Computed values

Si (space group Fd-3m), Co on Si's site at the 30° Shockley partial, Burgers vector 1/6⟨112⟩, line along ⟨110⟩, glide plane (111), core structure: glide set, with its core atoms paired along the line, one defect per 15.4 Å of line
functional: r²SCAN
remark: this method missed its lab check; for the charge and state that HSE06 prefers
E_b to the dislocation (q = -1, E_b > 0 attractive): 0.68 eV
E_b to the dislocation (q = 0, E_b > 0 attractive): 0.57 eV

one Zn adatom on free-standing monolayer 1T-PtSe₂ with one Pt vacancy, adsorbed from above, 47-atom sheet supercell
functional: HSE06+rVV10 on r²SCAN+rVV10 geometries
highest occupied eigenvalue aligned to the electrostatic vacuum potential on the atom's side: -5.28 eV
E_LUMO − E_vac (atom side): -4.35 eV

single Ag adatom on 3% biaxially tensile-strained Al(111)
functional: r²SCAN+rVV10
remark: this method missed its lab check on metal adatoms
energy of adsorption from the free atom (negative for stable adsorption): -2.492 eV

Si dangling bond (backed by three O) with added OH near the interface of SiO2 on Si0.75Ge0.25(001) strained to Si, in the amorphous SiO₂, 3.6 Å away from interface 2
functional: r²SCAN
remark: one site in one model; this method missed its lab check
bond length O-H (q = 0): 0.962 Å
harmonic O-H stretch frequency at charge 0: 3785 1/cm
anharmonic O–H stretching frequency, charge state 0: 3597 1/cm
harmonic ω(O-D) at charge state 0: 2756 1/cm
O-D stretch frequency including anharmonicity, defect charge 0: 2655 1/cm

germanium, (In(Ge)–S(Ge)) defect complex, at the measured lattice, charge 0, spin 1/2, about C3v symmetry, nucleus: S with 3 Ge at 2.47 to 2.48 Å and 1 In at 2.65 Å, part of the defect, 2.47 Å from the atom with the most spin
functional: DD-PBE0 on HSE06 geometries
remark: the cell is far too small for this state; sensitive to the k-mesh
e²Qq/h of ³³S: 11.7 MHz
integrated spin magnetization in the atom's Voronoi volume: 0.050 electrons

copper (space group Fm3̄m, no. 225), ordered alloy formed by replacing 1 out of every 16 Cu atoms with Li, neutral Cu₁₅Li cell with Im-3m symmetry, [110] tension, lateral contraction and shears free to relax
functional: GGA-PBEsol
true stress σ at a tensile strain of 1%: 1.37 GPa
true stress σ at a tensile strain of 2.5%: 3.02 GPa
true stress σ at a tensile strain of 5%: 4.77 GPa
true stress σ at a tensile strain of 6.2%: 5.16 GPa
true stress σ at a tensile strain of 7.5%: 5.27 GPa
true stress σ at a tensile strain of 8.8%: 5.10 GPa

alpha-Al2O3 (space group R-3c), Si on Al's site next to Y on Al's site, in its lowest form at each charge
functional: r²SCAN
remark: not checked against measurements
minimum eigenvalue of the elastic dipole tensor P(q = +1), electron chemical potential at the VBM (positive for a defect that expands the host): 13.8 eV
middle eigenvalue of the elastic dipole tensor, charge state +1, E_F at the valence band maximum (positive for lattice expansion): 16.9 eV
maximum eigenvalue of the elastic dipole tensor P_ij for q = +1 and E_F = E_VBM (positive = expansive): 16.9 eV

gas-phase ligand exchange Sc(MeCp)3 + AlCl3 → Sc(MeCp)2Cl + Al(MeCp)Cl2
functional: transition-state theory with Eckart tunneling on ωB97M-V//ωB97X-D3(BJ)
remark: not checked against measurements; in ωB97M-V at 300 °C it's limited by collisions, so only an upper bound; overstated, as the saddle lies below the reactants
log10 of the high-pressure-limit rate constant (cm³ molecule⁻¹ s⁻¹) at 100 °C: -9.6
log10 of the high-pressure-limit rate constant (cm³ molecule⁻¹ s⁻¹) at 200 °C: -9.6
log10 of the high-pressure-limit rate constant (cm³ molecule⁻¹ s⁻¹) at 300 °C: -9.6
log10 of the high-pressure-limit rate constant (cm³ molecule⁻¹ s⁻¹) at 400 °C: -9.9

hydroxylated monoclinic HfO₂(1̄11) surface (2.3 terminal OH/nm², 2.3 bridging OH/nm²), surface O atom (bonded to H and Hf, and to B of the adsorbate; 0.1 Å above the adsorbate-free surface's top heavy atom) beside intact adsorbed BMe3, at a coverage of 0.76/nm²
functional: r²SCAN+rVV10
O-H bond distance: 0.96 Å
O-Hf bond distance: 2.11 Å
surface–adsorbate O–B bond length: 1.64 Å

elementary step HCHO* → CH₂* + O* on I-covered Mo(110) with 6.2 preadsorbed I atoms per nm², slab area 1.12 × 10⁻¹⁴ cm² per cell
functional: harmonic transition-state theory on RPBE//rev-vdW-DF2
remark: any barrier to entering the layer is left out
log10 of the reactive sticking coefficient at 300 °C, neglecting site blocking by the layer: -5.2

C in-diffusion at Al-terminated Al₃Ta(110), 1.4 C nm⁻², initial state: lowest-energy site ≤ 2.15 Å deep, final state: lowest-energy site 2.15–5 Å deep
functional: r²SCAN+rVV10 on rescaled rev-vdW-DF2 geometries
remark: not checked against measurements; a whole plane shifted sideways, so it may depend on the slab's size; a lower route may have been missed
energy barrier for the entire pathway, neglecting zero-point vibrational energy: 2.67 eV

4H-SiC (space group P63mc), Cl on C's site next to Sc on Si's site, 4H polytype, charge -1, spin 1/2, on the hexagonal site of C and the quasi-cubic site of Si, about C1 symmetry, nucleus: Sc with 3 C at 2.06 to 2.14 Å and 1 Cl at 2.33 Å, part of the defect, 3.7 Å from the atom with the most spin
functional: DD-PBE0 on HSE06 geometries
remark: transition-metal guests' couplings missed their lab check
Fermi contact hyperfine coupling of ⁴⁵Sc: -0.03 MHz
axial ⁴⁵Sc HFC parameter b (A_∥ = A_iso + 2b): 0.71 MHz